Calculated properties

Sr2AuCu(0 1 0) surface [P21/m], 8.9 Å thick by PET-MAD-S 1.6 (machine-learned potential) => specific surface energy 0.68 J m-2
IrCo4(1 0 1) surface [I4/mmm], 7.6 Å thick by hybrid DFT (HSE06) (remark: doubtful: it includes the strain energy of another functional's geometry) => specific surface energy 2.22 J m-2
K2MgCoH6 [P-3m1], (11-20) surface, 11.5 Å film by DFT (r2SCAN) => specific surface energy 0.28 J m-2
Ni5Cu4(0 0 1) surface [I4/mmm], 5.2 Å thick by hybrid DFT (HSE06) (remark: doubtful: it includes the strain energy of another functional's geometry) => specific surface energy 1.12 J m-2